Simulation summary

formula & space group & system & theory & remark & result \\
\hline
hexagonal RbTiBr3 & #194 & - & OFR2 & doubtful: the k-mesh, or the interpolation on it, may be too coarse & maximum atom-resolved spin moment 1.076 μ_B \\
orthorhombic Co2Pt2Ni & #44 & - & DFT (PBEsol) & - & magnetic moment per atom 1.0 μB/atom \\
hexagonal Lu3Sb2Te & #194 & - & DFT (PBEsol) & - & volume 27 Å^3/atom \\
monoclinic C6H18Cl4P2Si & #14 & at 0.5 GPa & HSE06+D3 & - & cell length a 6.451 Å; unit-cell edge length b 8.084 Å; cell parameter along the c axis 12.97 Å; calculated density 1.616 g/cm^3; nearest-neighbor distance averaged over all atoms 1.316 Å; shortest H–neighbor distance in the first coordination shell 1.087 Å \\
Cu3NiTe4 & P-43m & - & SevenNet-l3i5 (machine-learned potential) & - & formation energy from the elements -0.1 eV per atom \\
tetragonal Zr2MoGa2 & #127 & - & PET-OMAD-S (machine-learned potential) & - & volume 18 Å^3/atom \\
monoclinic NaCuMnSe2 & #8 & +1.6% biaxial strain in the (001) plane, other dimensions held & HSE06 hybrid DFT & - & magnetic moment per atom 0.0 μB/atom \\
monoclinic Co5B2 & #15 & - & DFT (PBEsol) & - & longitudinal wave velocity of the polycrystalline aggregate 6.929 km/s; speed of sound (shear waves, polycrystal) 3.427 km/s; Debye temperature from elastic constants 553.1 K \\